DFT results

- LaCuO₃ (Pbcm, No. 57): r²SCAN shifted to the HSE06 gap calculated onset above band gap 0.29 eV, onset of direct absorption at 10 per μm 2.90 eV, direct absorption at 589 nm 0.00 per μm, efficiency of an ideal solar cell 0.5 μm thick by direct absorption 8.3 %
- Ca6Au5Bi (Cmmm): r2SCAN elastic constant (C11) 82.9 GPa, elastic constant (C12) 40.6 GPa, elastic constant (C13) 34.6 GPa, elastic constant (C22) 76.2 GPa, elastic constant (C23) 32.1 GPa, elastic constant (C33) 89.0 GPa
- Zr₃FeB₇ (Cmcm, No. 63): r2SCAN nearest neighbours (B–B) 1.76 Å, nearest neighbours (Fe–B) 2.22 Å, nearest neighbours (Zr–B) 2.48 Å
- pyrite-type AuSb₂: r2SCAN unscreened plasma energy of free electrons 4.87 eV, lowest plasmon 15.27 eV, plasmonic quality −ε1/ε2 at 633 nm 0.11, sunlight absorbed by an opaque piece 36 %, daylight through a 10 nm film 14 %, mean interband ε2 from 800 to 2500 nm 35
- Li₂ZnGeO₄ (Pc, No. 7): r2SCAN electron density of states mass 0.43 m_e, effective density of conduction states at 300 K 7.1e+18 per cm³, distance to the next conduction band 2.97 eV, hole mass 4.1 m_e, hole density of states mass 5.2 m_e, effective density of valence states at 300 K 3e+20 per cm³
- Ba₂Ag₃Se₂S₂ (I4/mmm, No. 139): r²SCAN+rVV10 volume 25 Å³ per atom
- Pd₈Al₂B (C2/m, No. 12): r2SCAN energy of formation -0.5 eV per atom
- LiMoO2 (R-3m): r²SCAN+U shifted to the HSE06 gap refractive index at long wavelengths 2.30, electronic permittivity 5.29, refractive index at 589 nm 2.42, birefringence at long wavelengths 0.273, birefringence at 589 nm 0.365, Abbe number 12
- TiFe2Pt3 (Pmmm): r2SCAN energy of formation -0.6 eV per atom
- Li₄Mn₃VS₈ (R3̄m, No. 166): r2SCAN magnetisation 0.63 T, spin polarisation at Fermi level 100 %
- Sn(CH₃)₂(SCN)₂ (Pmmn, No. 59): r²SCAN+rVV10 distance to the next valence band 0.00 eV
- Rh₂PdSn (P4/mmm, No. 123): r2SCAN states at the Fermi level 0.87 per eV per atom
- Co₂ZnGe (P4/mmm, No. 123): r2SCAN volume 12 Å³ per atom
- BaRu₂Ge₂ (I4/mmm, No. 139): r2SCAN quadrupole coupling size (Ru) 78.6 MHz, highest NQR line (Ru) 23.6 MHz, field gradient Vzz (Ge) 10.4 ×10²¹ V/m², field gradient's asymmetry (Ge) 0.00, quadrupole coupling size (Ge) 49.4 MHz, highest NQR line (Ge) 8.24 MHz
- ZnAlMoO₄ (Cmcm, No. 63): r²SCAN+U nearest neighbours (Al–O) 1.73 Å, nearest neighbours (Zn–O) 1.89 Å, nearest neighbours (Mo–O) 2.11 Å
- SrPd₄Zn₆ (P6̄m2, No. 187): r2SCAN interband ε2 (0.5 eV) 82, interband ε2 (0.75 eV) 63, interband ε2 (1 eV) 52, interband ε2 (1.25 eV) 27, interband ε2 (1.5 eV) 16, interband ε2 (2 eV) 6.1
- Ni₃PtO₆ (P2₁/c, No. 14): r²SCAN+U states at the Fermi level 0.31 per eV per atom
- CeUVO₆ (P3̄1c, No. 163): HSE06 calculated least direct gap 2.02 eV
- Sr₂Ir₄ZnGe₃ (P4̄m2, No. 115): r2SCAN quadrupole coupling size (Zn) 2.61 MHz, highest NQR line (Zn) 0.782 MHz
- Y₄Pt₃Ag (R3̄m, No. 166): r2SCAN wavelength (dip in reflectance) 400 nm, reflectance (dip in reflectance) 26 %
- Sc2Zr3Sb3 (P63/mcm): r2SCAN quadrupole coupling size (Zr) 17.2 MHz, highest NQR line (Zr) 5.15 MHz, field gradient Vzz (Sb) 10.7 ×10²¹ V/m², field gradient's asymmetry (Sb) 0.73, quadrupole coupling size (Sb) 140 MHz, highest NQR line (Sb) 38.8 MHz
- CsLiCd₂Br₆ (C2/c, No. 15): r²SCAN+rVV10 mean Bader basin volume (Cs) 37.9 Å³, mean Bader basin volume (Li) 4.2 Å³, mean Bader basin volume (Cd) 18.9 Å³, mean Bader basin volume (Br) 39.6 Å³
- La₂Ni₃PdSb₄ (P4̄m2, No. 115): HSE06 calculated band gap 0.0 eV
- Mg2Ag7Al2 (Imm2): r2SCAN nearest neighbours (Ag–Al) 2.63 Å, nearest neighbours (Mg–Ag) 2.76 Å